DFT results

| crystal | symmetry | method | result |
|---|---|---|---|
| orthorhombic Sr2MgAsP | Cmc2_1 | r²SCAN+rVV10 | shortest Mg–P distance 2.57 Å; shortest Mg–As distance 2.76 Å; shortest Sr–P distance 2.98 Å |
| tetragonal ordered BaMg0.5Zn0.5 | P4/mmm | DFT (r2SCAN) | imaginary part of the interband dielectric function at 3 eV 6.2; imaginary part of the interband dielectric function at 5 eV 2.2 |
| Y2RhIr3 | R-3m | DFT (r2SCAN) | Y-4d N(E_F) per eV per Y atom 0.39; Rh-4d N(E_F) per eV per Rh atom 0.38; Ir-5d N(E_F) per eV per Ir atom 0.56 |
| tetragonal CaYAu5Ga2 | P4/mmm | DFT (r2SCAN) | electric field gradient V_zz at Ga 1.73 ×10²¹ V/m²; asymmetry parameter η of the Ga EFG tensor 0.00; size of the Ga NMR quadrupolar coupling C_Q 7.15 MHz; max. NQR freq. (Ga) 3.58 MHz |
| ZrNiSb | P-6m2 | DFT (r2SCAN) | shortest Ni–Sb distance 2.40 Å; shortest Zr–Sb distance 3.04 Å |
| La2Ir4BiSb3 | P-4m2 | DFT (r2SCAN) | product of resistivity and electron mean free path along the least favourable axis 28.4 ×10⁻¹⁶ Ω m²; spin polarization of the current 16 % |
| tetragonal Y2Ir4ZnGe3 | P-4m2 | DFT (r2SCAN) | imaginary part of the interband dielectric function at 0.5 eV 48; imaginary part of the interband dielectric function at 0.75 eV 32; imaginary part of the interband dielectric function at 1 eV 30; imaginary part of the interband dielectric function at 1.25 eV 17; imaginary part of the interband dielectric function at 1.5 eV 22; imaginary part of the interband dielectric function at 2 eV 19 |
| ZrTa3C4 | I4/mmm | DFT (r2SCAN) | product of resistivity and electron mean free path along the least favourable axis 10.7 ×10⁻¹⁶ Ω m² |
| tetragonal ZrAu | P4/nmm | DFT (r2SCAN) | free-carrier plasma energy without interband screening 4.46 eV; smallest principal value of unscreened ħω_p 3.94 eV; lowest plasmon frequency 13.32 eV; fraction of incident sunlight absorbed by an opaque specimen 46 %; daylight transmittance of a 10 nm film 18 %; hyperbolic bandwidth 0.00 eV |
| tetragonal LaAgCu2F8 | I-4 | r²SCAN shifted to the HSE06 gap | n(E ⊥ c) at 589 nm 1.66; refractive index n in the crystallographic c direction at λ = 589 nm 1.58 |
| SrHg2 | P6/mmm | DFT (r2SCAN) | reflectance trough wavelength 410 nm; reflectivity at the dip 30 % |
| Cd(SH)2 | P-1 | hybrid DFT (HSE06) | calculated minimum direct band gap 3.47 eV; calculated E_gap with SO coupling 3.47 eV |
| BaPt2Ge | Pnma | DFT (r2SCAN) | density of states at the Fermi energy 0.43 per eV per atom |
| monoclinic CsKCoCl4 | P2_1/m | r²SCAN+U+rVV10 | shortest Co–Cl distance 2.25 Å; shortest K–Cl distance 3.12 Å; shortest Cs–Cl distance 3.39 Å |
| orthorhombic Y2Zn5Ga3 | Ibam | DFT (r2SCAN) | hyperbolic bandwidth 0.00 eV; avg. Im ε_inter for λ from 800 to 2500 nm 25 |
| rhombohedral CdAlAsSe | R3m | r²SCAN+rVV10 | effective mass of electrons in the (001) plane 0.13 m_e; electron effective mass along [001] 0.12 m_e |